cubic yttrium sesquioxide, aluminum–oxygen complex (Al_Y–O_i), charge 0, C1 symmetry | PBEsol at r²SCAN's lattice | O-O bond distance at the defect site 1.479 Å | average distance between the defect Al atom and 2 neighboring O atoms 1.873 Å
m-hafnium(IV) oxide, technetium replacing hafnium, charge +2, spin 1/2, about C1 symmetry, nucleus: Hf with 7 O at 2.02 to 2.27 Å, 3.32 Å from the atom with the most spin | hybrid DFT (HSE06) (remark: hardly checked against measurements for such a metal; the isotropic part lacks core polarization) | smallest-magnitude principal value of the ¹⁷⁷Hf hyperfine tensor 7.24 MHz | ¹⁷⁷Hf HFC principal value Aii (second largest in magnitude) 7.62 MHz | ¹⁷⁷Hf HFC principal value Aii (greatest in magnitude) 9.62 MHz
hafnium(IV) carbide (space group Fm-3m, #225), Mg_i diffusion | optB86b-vdW on r²SCAN geometries (remark: not checked against measurements) | barrier to long-range 3D migration 1.57 eV | transition-state solution energy of Mg, highest saddle, vs. elemental bulk Mg 9.30 eV
shorted capacitor of wurtzite AlN (0001) on Pt(111) and under Ti-ended TiN(111), 8 cation planes thick, fcc Pt and rock-salt TiN strained to fit the film, abrupt single-domain model, polarized toward the top interface, planes counted from the interface that the polarization points away from | r²SCAN+rVV10 (remark: not checked against measurements; an electrode reconstructed) | average Bader charge of the cations in cation plane 1 2.40 e | average Bader charge of the cations in cation plane 2 2.40 e | average Bader charge of the cations in cation plane 3 2.40 e | average Bader charge of the cations in cation plane 4 2.40 e | average Bader charge of the cations in cation plane 5 2.40 e | average Bader charge of the cations in cation plane 6 2.40 e
Si (space group Fd-3m), interstitial As at the 90° Shockley partial, Burgers vector 1/6⟨112⟩, line along ⟨110⟩, glide plane (111), core structure: glide set, with the single-period reconstruction, one defect per 15.4 Å of line | DFT (r2SCAN) | shortest bond length of As at the dislocation core in the 0 charge state 2.27 Å | net atomic charge of As at the dislocation core from Löwdin population analysis, charge state 0 -0.10 e | Hirshfeld magnetic moment of As at the dislocation core in charge state 0 0.01 Bohr magnetons | distance from the dislocation core center to the most stable site, q = 0 0.6 Å | excess Voronoi volume, in the undecorated dislocation core, of the lowest-energy site for defect charge 0 1.2 %
bilayer of GaSe-type Ga2SSe (Se-Ga-Ga-S from the bottom) on HfS2 in AbC AccA stacking, sites lettered from the bottom, anions in capitals, strained to a common lattice | HSE06 on r²SCAN+rVV10 geometries (remark: not checked against measurements) | VBM energy at 0.21 of the way from Γ to K, with the vacuum level above the slab set to zero -6.595 eV | fraction of the VBM state localized on layer 1 from the bottom 9 % | fraction of the VBM state localized on layer 2 from the bottom 91 % | conduction band edge at M with respect to the vacuum level above the slab -5.114 eV | proportion of the conduction-band-edge state localised in layer 1 from the bottom 100 % | proportion of the conduction-band-edge state localised in layer 2 from the bottom 0.00 %
amorphous In-Ga-Zn oxide (In:Ga:Zn = 1:1:4), In atom (bonded to 5 O; 3.97 Å from the defect) at an O vacancy holding one H (charge -1; as H on metal; the missing O was bonded to 1 Ga and 2 Zn; nearest metals Ga at 1.6 Å, Zn at 1.7 Å, Zn at 2.3 Å, Zn at 3.1 Å and Zn at 3.2 Å) | LAK on r²SCAN geometries (remark: such values missed their lab check, which had only other elements; a learned potential made the glass; metals trap two of the electrons, and in HSE06 such forms are almost never as stable as charge +1; the sign means little, as η is near 1) | ¹¹⁵In quadrupolar coupling constant C_Q -181 MHz
aqueous cleavage of the Si-Si bond of SiF3-SiH2BH3⁻ (a cluster model of boron-doped silicon) by OH⁻, 3 further explicit waters, etchant at 1 mol/L, associative path | PBE0-D3(BJ)/SMD//B3LYP-D4 (remark: this method missed its lab check; no saddle was found, so a constrained structure stands in for it; continuum solvation is poor at so high a charge) | Gibbs energy of activation for TS1 measured from the separated reactants (Si-O formation and H transfer, 25 °C) 41.6 kJ mol⁻¹
the aqueous oxidation of the Ge-Si bond of Ge(SiH3)2(OH)-SiH3 (a cluster model of SiGe) by H2O2 with HCl, 3 further explicit waters, etchant at 1 mol/L, its parts already together, multistep oxidation | PBE0-D3(BJ)/SMD//B3LYP-D4 (remark: this method missed its lab check) | Gibbs free energy of association of the separated reactants into the reactant complex at 25 °C 4.9 kJ mol⁻¹ | Gibbs energy of activation for TS1 measured from the separated reactants (Si-O formation and H transfer, 25 °C) 71.0 kJ mol⁻¹ | Gibbs free energy of the first intermediate (bond intact) relative to the separated reactants at 25 °C 59.0 kJ mol⁻¹ | Gibbs free energy change ΔG on going from the separated reactants to the second TS (Ge–Si scission) at 25 °C 80.4 kJ mol⁻¹ | ΔG(INT2) vs. separated reactants (bond broken, site left vacant, 25 °C) 51.8 kJ mol⁻¹ | Gibbs energy of the third transition state relative to the separated reactants (Ge-O forms, O-O breaks and 2 H transfers, 25 °C) 81.2 kJ/mol
O vacancy decorated with 2 H atoms in the interfacial region of SiO2 on GaN(1-100), 0.7 Å into the amorphous SiO2 from interface 1 | DFT (r2SCAN) (remark: one site in one model; includes a wider rearrangement of the stack; not checked against measurements) | passivation energy referenced to molecular H2 (negative = exothermic, EF at mid-gap of GaN) -0.85 eV
aqueous oxidation of the Ge-Si bond of Ge(OH)-Si at a corner of a ten-atom cage cut from silicon and capped with H, as on a (111) face, with Si elsewhere (a cluster model of SiGe) by peracetic acid, 3 further explicit waters, etchant at 1 mol/L, an alternative to the lowest path found, multistep oxidation | LC-ωPBE-D3(BJ)/SMD//B3LYP-D4 (remark: this method missed its lab check; ωB97M-V's barriers for Ge and SiGe are far above those from measured etch rates) | Gibbs free energy barrier at 25 °C (largest rise from the reactants or any preceding minimum) 98.9 kJ mol⁻¹
Ga interstitial in a-W39Si23N38, relaxed from the largest voids, mean over sites | RPBE on r²SCAN geometries (remark: not checked against measurements; a learned potential made the glass; the glass settled further at some sites) | insertion energy relative to bulk Ga 0.20 eV
wurtzite gallium mononitride (space group P6_3mc, #186), lithium–hydrogen complex (Li_Ga–H_i), charge 0, spin 1/2, about Cs symmetry, nucleus: N with 4 Ga at 1.94 to 1.96 Å, 3.0 Å from the atom with the most spin, mean of 2 alike | r²SCAN on HSE06 geometries (remark: in a test radical the isotropic part was over 25% off the all-electron value) | isotropic ¹⁴N hfcc 4.46 MHz | axial part b of the ¹⁴N hyperfine interaction (A∥ = a_iso + 2b) 3.14 MHz
a-In–Ga–Zn–O with cation ratio In:Ga:Zn = 1:4:1, O atom (bonded to 2 Ga and 2 Zn; 2.81 Å from the defect) at an O vacancy holding one H (charge +1; as H on metal; the missing O was bonded to 2 Ga and 1 Zn; nearest metals Ga at 1.9 Å, Ga at 1.9 Å, Zn at 2.3 Å, Zn at 3.6 Å and Zn at 3.7 Å) | HSE06 on r²SCAN geometries (remark: such values missed their lab check; a learned potential made the glass) | ¹⁷O QCC (C_Q) 2.79 MHz
2L WSi2N4 (parallel, AbBcBbA BcCaCcB), under a vertical pressure of 4 GPa, sites lettered from the bottom, anions in capitals | HSE06 on r²SCAN+rVV10 geometries (remark: not checked against measurements) | calculated band-gap energy 2.42 eV
CH3C(CH)NC(CH2)NC(CH2)CH2* → CH3C(C)NC(CH2)NC(CH2)CH2* + H* step on the (001) face of Al/Cu-terminated η2-CuAl, indexed with b < c < a | harmonic transition-state theory on RPBE//rev-vdW-DF2 | base-10 logarithm of the forward reaction rate constant in s⁻¹ at 200 °C -4.3 | base-10 logarithm of the forward reaction rate constant in s⁻¹ at 300 °C -1.3 | base-10 logarithm of the forward reaction rate constant in s⁻¹ at 400 °C 0.8 | log₁₀(k_−1/s⁻¹), reverse step, per site with θ = 1 for each reacting adsorbate, T = 300 °C 3.1
SiHCl3 adsorbate on hydroxylated rutile SnO2(110) with surface densities of 4.7 nm⁻² terminal OH and 4.7 nm⁻² bridging OH, coverage 0.78 per nm², intact | r²SCAN+rVV10 | minimum non-bonding separation of adsorbate Cl from surface H 2.74 Å | largest change in Si-Cl bond length on adsorption 0.007 Å | largest change in Si-H bond length on adsorption -0.007 Å
zincblende indium monophosphide, oxygen–vacancy complex (O_P–V_In), charge -1, spin 1/2, about Cs symmetry, nucleus: P with 3 In at 2.55 Å, with the most spin | DD-PBE0 on HSE06 geometries | spin density integrated over the atom's Voronoi cell 0.686 electrons
ferroelectric lithium metaniobate (space group R3c, #161), tin replacing niobium, with the pure elements as reservoirs | hybrid DFT (HSE06) (remark: a hybrid suits this metal reservoir poorly; not checked against measurements) | formation energy at the VBM for charge state +2 3.91 eV | formation energy at the VBM for charge state +1 5.13 eV
bilayer heterojunction with a ZrS2 top layer and a polar CuInP2Se6 bottom layer, √3×√3 on 1×1 cells, rotated by 30°, the polar layer strained to fit, the polar layer's dipole towards ZrS2, which lies on its side with the Cu | rev-vdW-DF2 (remark: not checked against measurements; rough, as the gap is nearly or fully closed) | VBM relative to the vacuum level above -5.639 eV | conduction-band minimum (CBM) measured from the upper-surface vacuum level -5.494 eV
fluorinated α-Al2O3(0001), with 15.3 F per nm², ligand transfer F* + Ga(NMe2)3 → NMe2* + GaF(NMe2)2, which hands NMe2 to a top Al atom (originally bonded to 3 O and 3 F), 1.37 nm² cell | ωB97M-V//r²SCAN+rVV10 (remark: not checked against measurements) | adsorption energy of the reactant in the initial state, negative when bound -0.72 eV | ΔEr between separated reactants and separated products, surface in its lowest-lying structure found 1.17 eV
ZB GaN containing 8.33% lithium and 16.7% hafnium (cation basis), stress-free, one quasi-random Ga36Hf8Li4N48 cell | DFT (LDA) (remark: not checked against measurements) | ΔE vs. wurtzite (B4) 74.8 meV per formula unit
aqueous cleavage of the Si-H bond of Si(OSiH3)2(SiH3)-H (a cluster model of silicon's native oxide) by acid hydrolysis with H3O⁺, 3 further explicit waters, etchant at 1 mol/L, direct path with no adduct | LC-ωPBE-D3(BJ)/SMD//B3LYP-D4 (remark: this method missed its lab check; probably too high, as the hydronium must stay beside the bond) | Gibbs free energy barrier at 25 °C (largest rise from the reactants or any preceding minimum) 121.9 kJ mol⁻¹ | log10 of the reaction rate per bond in 1/s from the Eyring equation at 25 °C with 1 M etchant -8.6
Ta_Hf point defect close to the interface of amorphous HfO2 on amorphous SiO2, 0.1 Å into the amorphous HfO2 from interface 2, at a site bonded to 7 O | DFT (r2SCAN) (remark: one site in one model; includes a wider rearrangement of the stack; the same calculation in HSE06 missed its lab check) | E(+1/-1) − EV, with EV of amorphous HfO2 3.40 eV